Calculated properties

LAK on r²SCAN geometries gives a Zn atom (bonded to 4 O; 3.72 Å from the defect) at an O vacancy holding one H (charge -1; as H on metal; the missing O was bonded to 2 In and 2 Zn; nearest metals Zn at 1.9 Å, In at 2.1 Å, Zn at 2.7 Å, In at 3.0 Å and Ga at 3.2 Å) in amorphous 1:1:2 indium-gallium-zinc oxide (remark: such values missed their lab check; a learned potential made the glass; metals trap two of the electrons, and in HSE06 such forms are almost never as stable as charge +1) a ⁶⁷Zn NQCC (C_Q) of -20.5 MHz.
HSE06 on r²SCAN geometries predicts that an In atom (bonded to 5 O; to 4 O without the defect; 3.56 Å from the defect) at interstitial H (charge +1; as a hydroxyl; nearest metals Ga at 2.4 Å, Ga at 2.6 Å, In at 2.8 Å, In at 3.1 Å and Zn at 3.3 Å) in InGaZnO4 in a low-density amorphous state at 5.24 g/cm³ (remark: such values missed their lab check, which had only other elements; a learned potential made the glass; includes a lasting rearrangement of the glass) has a nuclear quadrupole interaction constant C_Q(¹¹⁵In) of 394 MHz.
DFT-r2SCAN gives a Ga atom (bonded to 4 O; 3.84 Å from the defect) at an O vacancy holding one H (charge +1; as H on metal; the missing O was bonded to 1 Ga and 2 Zn; nearest metals Ga at 1.7 Å, Zn at 2.0 Å, Zn at 2.2 Å, Zn at 2.9 Å and Zn at 3.8 Å) in gallium zinc oxide (amorphous, 1 Ga per 1 Zn) (remark: not checked against measurements; a learned potential made the glass; without the cell's charged background, about 0.2 eV higher per unit of positive charge; with the core hole its sign may differ) an initial-state Ga 1s core-level binding energy shift relative to the Ga average in the defect-free film of 0.40 eV and a Ga 1s binding energy shift in the initial-state approximation, relative to the same atom without the defect of 0.16 eV.
HSE06 ΔSCF on r²SCAN geometries gives a Ga atom (neighbours O at 1.79, 1.86, 1.87 and 1.91 Å; nearest metal Ga at 3.20 Å; 2.1 Å from the defect) at an O vacancy (charge +2; the missing O was bonded to 3 Ga; nearest metals Ga at 1.9 Å, Ga at 2.1 Å, Ga at 2.4 Å, Ga at 3.1 Å and In at 3.3 Å) in amorphous In-Ga oxide (In:Ga = 1:2) (remark: not checked against measurements; a learned potential made the glass; without the cell's charged background, about 0.2 eV higher per unit of positive charge) an E_B(Ga 2p) − ⟨E_B(Ga 2p, defect-free film)⟩ of 0.23 eV.
r²SCAN+rVV10 with HSE06 band edges gives interstitial Cr in Mg3CdTe4 in P-43m (an ordered alloy, with the pure elements as reservoirs) (remark: a lower state may be missing; not checked against measurements) a formation energy ΔE_f with the Fermi level at the center of the bandgap of 1.24 eV and an energetically most favorable charge state, Fermi level halfway between VBM and CBM of 1 e.
PBEsol on rescaled r²SCAN geometries predicts that a P interstitial (P_i) in Ta2N (ditantalum nitride) in P-31m, no. 162 (ground-state site, P displaces host N from its site, 6-fold Ta coordination, ejected N off the lattice, P from gaseous P2) (remark: not checked against measurements; the lowest interstitial has a host atom off its site, which may take a high barrier to reach; in the undisturbed crystal it would dissolve less, bind to vacancies more strongly and perhaps move faster) has a dissolution energy neglecting zero-point vibrations of 1.13 eV and a solution energy including r2SCAN zero-point energy of 1.20 eV.
r²SCAN+rVV10 gives a gain peak (mostly the O-H stretch of OH bonded to two Hf; the higher in wavenumber of 2 such) in the infrared difference spectrum (after less before, reacting groups only, field normal to the surface, 20 cm-1 line width) of the step O-HfCl3* + H2O → O-HfCl2(OH)* + HCl (earlier: HfCl4 binds at O-H and loses Cl as HCl) on amorphous HfO2 with 6.7 OH per nm² (1.2 nm² cell) (remark: such values missed their lab check in r2SCAN+rVV10; one small patch, and a learned potential made the glass; the product may have lower forms) a harmonic normal-mode frequency of 3848 cm-1.
r²SCAN ΔSCF on HSE06 geometries gives a C atom (bonded to 1 H at 1.07 Å and 3 Si at 1.82 to 1.85 Å; bonded to the added H; 1.5 Å into the 4H-SiC from the interface at the Si face (0001) of 4H-SiC) at a regular C-C bond with added 2 H (charge 0; 0.6 Å into the 4H-SiC from the interface at the Si face (0001) of 4H-SiC) in a stack of SiO2 on the polar faces of 4H-SiC (model 4) (remark: atoms' shifts narrowly missed their lab check; one small model of the interface; the named bond stays whole, and another breaks) an E_B(C 1s, with defect) − E_B(C 1s, same atom without defect) of -0.95 eV.
DFT-r2SCAN gives a Ga atom (bonded to 4 O; 3.10 Å from the defect) at an O vacancy holding two H (charge +2; as one H on metal and a hydroxyl; the missing O was bonded to 2 Ga and 1 Zn; nearest metals Zn at 1.7 Å, Ga at 1.8 Å, Ga at 3.1 Å, Ga at 3.3 Å and Ga at 3.3 Å) in gallium zinc oxide (amorphous, 2 Ga per 1 Zn) (remark: not checked against measurements; a learned potential made the glass; includes a lasting rearrangement of the glass; without the cell's charged background, about 0.2 eV higher per unit of positive charge; with the core hole its sign may differ) an initial-state Ga 1s core-level binding energy shift relative to the Ga average in the defect-free film of 0.67 eV and a Ga 1s binding energy shift in the initial-state approximation, relative to the same atom without the defect of -0.02 eV.
DFT-r2SCAN predicts that a Si dangling bond (backed by three C) with added SH near the interface of Al2O3 on 4H-SiC(0001) (distance from interface 1 0.9 Å, within 4H-SiC, (0001) Si-face in contact with Al2O3) (remark: one site in one model; shallow levels aren't counted; a lower structure may be missing; the passivant also bonds to other atoms; the passivant doesn't stay bonded at the defect; the defect moves or rebonds away from this site; a nearby site is lower; a lower state of another sort isn't counted; its depth differs with its charge) has a trap charge state in equilibrium with E_F at E_v of 4H-SiC of 2 e and a stable charge state at the CBM of 4H-SiC of 0.00 e.
HSE06 ΔSCF gives an O atom (bonded to 2 Si at 1.62 Å with an angle of 123°; 4.8 Å from the defect's centre; 5.7 Å into the amorphous SiO2 from the interface) at an O vacancy (charge 0; 3.2 Å into the amorphous SiO2 from the interface) in a stack of a-SiO2 on a-InGaZnO4 (remark: atoms' shifts narrowly missed their lab check; one small model of the interface) an E_B(O 1s, with defect) − E_B(O 1s, same atom without defect) of -0.03 eV.
HSE06 on r²SCAN geometries gives a Zn atom (bonded to 5 O; to 4 O without the defect; 2.76 Å from the defect) at interstitial H (charge -1; as a hydroxyl; nearest metals Zn at 2.0 Å, Zn at 2.3 Å, Zn at 2.5 Å, Zn at 2.5 Å and Zn at 2.8 Å) in indium zinc oxide (amorphous, 1 In per 5 Zn) (remark: such values missed their lab check; a learned potential made the glass; it may ionize in a larger cell; metals trap two of the electrons, and in HSE06 such forms are almost never as stable as charge +1) a ⁶⁷Zn NQCC (C_Q) of 17.1 MHz.